Computed values

r²SCAN gives the hafnium nickel silicide HfNiSi (space group P-62m) a free path beyond which half of the heat is carried at 300 K by the Boltzmann equation in r2SCAN of 31.1 nm and a share of the heat-carrying phonons' scattering that is by four-phonon collisions at 300 K by the Boltzmann equation in r2SCAN of 5.5 %.

r²SCAN gives magnesium tetraboride (MgB4) (space group Pnma) a free path beyond which half of the heat is carried at 300 K by the Boltzmann equation in r2SCAN of 37.3 nm, a mean lattice thermal conductivity with one isotope of each element at 300 K by the Boltzmann equation in r2SCAN of 15.58 W/(m K) and a share of the heat-carrying phonons' scattering that is by four-phonon collisions at 300 K by the Boltzmann equation in r2SCAN of 8.1 %.

r²SCAN+rVV10 predicts that VS3 (space group P21/m) has a free path beyond which half of the heat is carried at 300 K by the Boltzmann equation in r2SCAN of 28.6 nm, a share of the heat-carrying phonons' scattering that is by four-phonon collisions at 300 K by the Boltzmann equation in r2SCAN of 13.0 % and a share of the lattice thermal conductivity in r2SCAN with dispersion forces at 300 K that is left in grains of 50 nm of 59 %.

r²SCAN gives the calcium manganese germanide CaMnGe (space group P4/nmm) a free path beyond which half of the heat is carried at 300 K by the Boltzmann equation in r2SCAN of 21.2 nm and a share of the heat-carrying phonons' scattering that is by four-phonon collisions at 300 K by the Boltzmann equation in r2SCAN of 9.2 %.

r²SCAN+rVV10 gives WSi4As2P4 (space group P21/m) a free path beyond which half of the heat is carried at 300 K by the Boltzmann equation in r2SCAN of 168.2 nm and a share of the heat-carrying phonons' scattering that is by four-phonon collisions at 300 K by the Boltzmann equation in r2SCAN of 5.1 %.

r²SCAN gives the lutetium copper zinc arsenide LuCuZnAs2 (space group P2/m) a free path beyond which half of the heat is carried at 300 K by the Boltzmann equation in r2SCAN of 35.9 nm and a share of the heat-carrying phonons' scattering that is by four-phonon collisions at 300 K by the Boltzmann equation in r2SCAN of 17.8 %.

r²SCAN+rVV10 gives CsAg3Hg2SnAs4Se12 (space group P-42c) a free path beyond which half of the heat is carried at 300 K by the Boltzmann equation in r2SCAN of 8.3 nm and a share of the heat-carrying phonons' scattering that is by four-phonon collisions at 300 K by the Boltzmann equation in r2SCAN of 19.0 %.

r²SCAN predicts that the barium lanthanum indium oxide BaLa2In2O7 (space group P42/mnm) has a free path beyond which half of the heat is carried at 300 K by the Boltzmann equation in r2SCAN of 28.2 nm and a share of the heat-carrying phonons' scattering that is by four-phonon collisions at 300 K by the Boltzmann equation in r2SCAN of 7.8 %.

r²SCAN predicts that Gd2CF2 (space group P-3m1) has a free path beyond which half of the heat is carried at 300 K by the Boltzmann equation in r2SCAN of 22.3 nm and a share of the heat-carrying phonons' scattering that is by four-phonon collisions at 300 K by the Boltzmann equation in r2SCAN of 6.4 %.

r²SCAN+rVV10 gives Be6Al4Si8C11N4 (space group P3m1) a free path beyond which half of the heat is carried at 300 K by the Boltzmann equation in r2SCAN of 140.2 nm, a mean lattice thermal conductivity with one isotope of each element at 300 K by the Boltzmann equation in r2SCAN of 117.04 W/(m K) and a share of the heat-carrying phonons' scattering that is by four-phonon collisions at 300 K by the Boltzmann equation in r2SCAN of 2.2 %.

r²SCAN predicts that Y2IrO6 (space group P21/c) has a free path beyond which half of the heat is carried at 300 K by the Boltzmann equation in r2SCAN of 33.7 nm, a share of the heat-carrying phonons' scattering that is by four-phonon collisions at 300 K by the Boltzmann equation in r2SCAN of 6.9 % and a share of the lattice thermal conductivity in r2SCAN at 300 K that is left in grains of 50 nm of 60 %.

r²SCAN predicts that In16O17 (space group Amm2) has a free path beyond which half of the heat is carried at 300 K by the Boltzmann equation in r2SCAN of 58.7 nm, a mean lattice thermal conductivity with one isotope of each element at 300 K by the Boltzmann equation in r2SCAN of 13.23 W/(m K) and a share of the heat-carrying phonons' scattering that is by four-phonon collisions at 300 K by the Boltzmann equation in r2SCAN of 5.8 %.

r²SCAN predicts that the thorium iridium antimonide ThIrSb (space group P63mc) has a free path beyond which half of the heat is carried at 300 K by the Boltzmann equation in r2SCAN of 18.5 nm and a share of the heat-carrying phonons' scattering that is by four-phonon collisions at 300 K by the Boltzmann equation in r2SCAN of 5.2 %.

r²SCAN predicts that BaCd2Sb2 (space group P63/mmc) has a free path beyond which half of the heat is carried at 300 K by the Boltzmann equation in r2SCAN of 45.5 nm and a share of the heat-carrying phonons' scattering that is by four-phonon collisions at 300 K by the Boltzmann equation in r2SCAN of 10.4 %.

r²SCAN predicts that the calcium cobalt nitride CaCoN (space group P42/mmc) has a free path beyond which half of the heat is carried at 300 K by the Boltzmann equation in r2SCAN of 25.7 nm and a share of the heat-carrying phonons' scattering that is by four-phonon collisions at 300 K by the Boltzmann equation in r2SCAN of 5.6 %.

r²SCAN gives Pt2IrTeSe5 (space group Pnma) a free path beyond which half of the heat is carried at 300 K by the Boltzmann equation in r2SCAN of 115.2 nm, a mean lattice thermal conductivity with one isotope of each element at 300 K by the Boltzmann equation in r2SCAN of 22.40 W/(m K) and a share of the heat-carrying phonons' scattering that is by four-phonon collisions at 300 K by the Boltzmann equation in r2SCAN of 5.8 %.

r²SCAN+rVV10 gives VS (space group Cmcm) a free path beyond which half of the heat is carried at 300 K by the Boltzmann equation in r2SCAN of 34.4 nm and a share of the heat-carrying phonons' scattering that is by four-phonon collisions at 300 K by the Boltzmann equation in r2SCAN of 6.8 %.

r²SCAN+rVV10 predicts that the zinc antimonide ZnSb2 (space group I4122) has a free path beyond which half of the heat is carried at 300 K by the Boltzmann equation in r2SCAN of 37.7 nm and a share of the heat-carrying phonons' scattering that is by four-phonon collisions at 300 K by the Boltzmann equation in r2SCAN of 11.6 %.

r²SCAN gives Zn5Ga12O2N14 (space group Pm) a free path beyond which half of the heat is carried at 300 K by the Boltzmann equation in r2SCAN of 144.1 nm and a share of the heat-carrying phonons' scattering that is by four-phonon collisions at 300 K by the Boltzmann equation in r2SCAN of 6.8 %.

r²SCAN gives GdMgRuB6 (space group P2/m) a free path beyond which half of the heat is carried at 300 K by the Boltzmann equation in r2SCAN of 118.5 nm, a share of the heat-carrying phonons' scattering that is by four-phonon collisions at 300 K by the Boltzmann equation in r2SCAN of 2.0 % and a rise in the lattice thermal conductivity in r2SCAN at 300 K with one isotope of each element of 10.8 %.

r²SCAN predicts that Y5Ru2O12 (space group C2/m) has a free path beyond which half of the heat is carried at 300 K by the Boltzmann equation in r2SCAN of 71.9 nm, a share of the heat-carrying phonons' scattering that is by four-phonon collisions at 300 K by the Boltzmann equation in r2SCAN of 3.1 % and a ratio of the lattice thermal conductivity to the linear expansion at 300 K in r2SCAN of 1.66 MW/m.

r²SCAN predicts that CaAl9Bi2Sb7Te (space group R3m) has a free path beyond which half of the heat is carried at 300 K by the Boltzmann equation in r2SCAN of 106.1 nm, a mean lattice thermal conductivity with one isotope of each element at 300 K by the Boltzmann equation in r2SCAN of 13.84 W/(m K) and a share of the heat-carrying phonons' scattering that is by four-phonon collisions at 300 K by the Boltzmann equation in r2SCAN of 23.2 %.

r²SCAN predicts that Be4O3(SeO4) (space group P1) has a free path beyond which half of the heat is carried at 300 K by the Boltzmann equation in r2SCAN of 10.9 nm, a mean lattice thermal conductivity with one isotope of each element at 300 K by the Boltzmann equation in r2SCAN of 6.18 W/(m K) and a share of the heat-carrying phonons' scattering that is by four-phonon collisions at 300 K by the Boltzmann equation in r2SCAN of 18.9 %.

r²SCAN predicts that NiAs-type AlAs (space group P63/mmc) has a free path beyond which half of the heat is carried at 300 K by the Boltzmann equation in r2SCAN of 7.7 nm and a share of the heat-carrying phonons' scattering that is by four-phonon collisions at 300 K by the Boltzmann equation in r2SCAN of 7.0 %.

r²SCAN gives the magnesium iridium oxide Mg3IrO6 (space group R-3) a free path beyond which half of the heat is carried at 300 K by the Boltzmann equation in r2SCAN of 42.8 nm, a share of the heat-carrying phonons' scattering that is by four-phonon collisions at 300 K by the Boltzmann equation in r2SCAN of 4.9 % and a ratio of the lattice thermal conductivity to the linear expansion at 300 K in r2SCAN of 0.59 MW/m.

r²SCAN predicts that Mn3GeO8 (space group Pm) has a free path beyond which half of the heat is carried at 300 K by the Boltzmann equation in r2SCAN of 91.0 nm and a share of the heat-carrying phonons' scattering that is by four-phonon collisions at 300 K by the Boltzmann equation in r2SCAN of 2.2 %.

r²SCAN gives zinc germanium diarsenide (ZnGeAs2) (space group P-42c) a free path beyond which half of the heat is carried at 300 K by the Boltzmann equation in r2SCAN of 230.2 nm and a share of the heat-carrying phonons' scattering that is by four-phonon collisions at 300 K by the Boltzmann equation in r2SCAN of 9.1 %.